Computed values

When the recoil ejection of Br from the surface of Si(100)-(2×1), with one H on each dimer atom, then modified (H replaced by Br: 6.8 per nm²) (kick along the outward normal to the Br atom, which has 1 Br-Si bond to the surface and is outermost, 1.18 nm² cell at 0 K) is calculated with r2SCAN (remark: Bader's method divides the host's own bonds unreliably), the average net atomic charge (Bader) per Si atom bonded to it before the recoil is applied is 0.59 e.